DFT results

r2SCAN run on tetragonal Ca₂Co₁₄B [P4₂/mnm] finished: ΔHf = -0.01 eV atom⁻¹
r2SCAN run on orthorhombic Y₃NbO₇ [Imma] finished: ΔHf = -3.59 eV atom⁻¹
r²SCAN+rVV10 run on trigonal Cs₂ZnInBi₂ [P3m1] finished: ΔHf = -0.35 eV atom⁻¹
r2SCAN run on tetragonal La₂SnTe₂ [P4/nmm] finished: ΔHf = -1.52 eV atom⁻¹
r²SCAN+rVV10 run on CsRb(SH)(SeH) [P4] finished: ΔHf = -0.90 eV atom⁻¹
r2SCAN run on triclinic RbSr₂La₂BiCu₃O₁₀ [P-1] finished: ΔHf = -2.16 eV atom⁻¹
HSE06 run on trigonal Al₇Si₁₆BC₁₆N₈ [P3m1] finished: ΔHf = -0.62 eV atom⁻¹
r2SCAN run on rhombohedral Ni₃Pt₂In₂Ga₈ [R-3m] finished: ΔHf = -0.41 eV atom⁻¹
r²SCAN+U+rVV10 run on orthorhombic CrCl₂F [Immm] finished: ΔHf = -1.95 eV atom⁻¹
r2SCAN run on monoclinic MoSb₂O₈ [P2₁] finished: ΔHf = -1.63 eV atom⁻¹
r2SCAN run on In(CN2)F [Cmmm] finished: ΔHf = -0.76 eV atom⁻¹
r2SCAN run on orthorhombic Ca₂Cu₃Be₄Al₃ [Cmmm] finished: ΔHf = -0.14 eV atom⁻¹
PBEsol run on perovskite LaRhO₃ finished: ΔHf = -2.20 eV atom⁻¹
r2SCAN run on monoclinic MgBeSi₂N₄ [Pc] finished: ΔHf = -1.34 eV atom⁻¹
r2SCAN run on tetragonal CoMnN₂ [I-42d] finished: ΔHf = -0.25 eV atom⁻¹
r2SCAN run on tetragonal FePd [P4/nmm] finished: ΔHf = -0.12 eV atom⁻¹
HSEsol run on triclinic Ag₁₅CuCd₈Ge₈OSe₃₁ [P1] finished: ΔHf = -0.39 eV atom⁻¹
r2SCAN run on orthorhombic PmAlO₃ [Pnma] finished: ΔHf = -3.62 eV atom⁻¹
r2SCAN run on K3Na3LiAl3Ge2O12 [P1] finished: ΔHf = -2.35 eV atom⁻¹
HSE06 run on monoclinic Li₃Ba₅Ag₂Te₅F₅ [P2/c] finished: ΔHf = -2.37 eV atom⁻¹
r2SCAN run on hexagonal CsHf₂TaS₆ [P6₃/mcm] finished: ΔHf = -1.64 eV atom⁻¹
r2SCAN run on orthorhombic ZrTi₃Si₄ [Pmmn] finished: ΔHf = -0.81 eV atom⁻¹
r²SCAN+rVV10 run on Mg3HgSe4 [Pmn21] finished: ΔHf = -1.14 eV atom⁻¹
r2SCAN run on tetragonal K₂Pd₂Se [I4/mmm] finished: ΔHf = -0.48 eV atom⁻¹